Computed values

formula & case & theory & remark & result \\
\hline
unsupported (001) nanosheet comprising 6 cationic layers of m-ZrO2 (P21/c) & F substituted for O at 2 F per O, 2 O replaced per 27 Å² on each face & HSE06 on r2SCAN+rVV10 geometries & this method missed its lab check; the k-mesh can miss a band edge & ionisation energy (from the bulk band edge, mean of both faces) 10.17 eV \\
unsupported (011) nanosheet comprising 8 cationic layers of m-Hf0.5Zr0.5O2 (P21/c) & alternating Hf/Zr layers, 2 substitution(s) of 2 F for one O per 38 Å² cell on each side & one-shot HSE06 on r2SCAN+rVV10 orbitals and geometries & this method missed its lab check; the k-mesh can miss a band edge & ionisation energy (from the bulk band edge, mean of both faces) 10.38 eV \\
unsupported (110) nanosheet comprising 12 cationic layers of m-HfO2 (P21/c) & no adsorbates & one-shot HSE06 on r2SCAN+rVV10 orbitals and geometries & not checked against measurements; the k-mesh can miss a band edge & ionisation energy (mean of both faces) 6.83 eV; electron affinity (mean of both faces) 1.51 eV; computed band gap (counting any surface states) 5.32 eV \\